[HISS] Hf6MoCu (space group Pmmm): calculated Eg = 0.0 eV
[HISS] GdCoPb5 (space group P4/mmm), -1% biaxial strain in the (001) plane: calculated Eg = 0.0 eV
[BEEF-vdW] In3S4 (space group Cmmm), -2% uniaxial strain along [010]: calculated Eg = 0.0 eV
[PBEsol+U] Gd2B3C2 (space group Cmmm), +0.75% uniaxial strain along [001]: net spin moment = 2.1 μB per atom
[PBEsol+DMFT] murchisite (Cr5S6) (space group P-31c) (remark: not the ground state): largest lasting magnetic moment of any d shell in the paramagnetic regime = 3.962 μ_B, largest instantaneous d-shell magnetic moment = 4.096 μ_B
[PBEsol+DMFT] TaCo4Al5 (space group P4/mmm), -0.5% biaxial strain in the (001) plane: largest lasting magnetic moment of any d shell in the paramagnetic regime = 0.177 μ_B, largest instantaneous d-shell magnetic moment = 1.319 μ_B, QP mass enhancement = 1.328
[DFT-PBEsol] InGa4As3P2 (space group R3m): heat of formation = -0.3 eV per atom
[WC] Sr5PbS6 (space group P-31m): orientationally averaged effective hole mass (harmonic average) = 0.619 m_0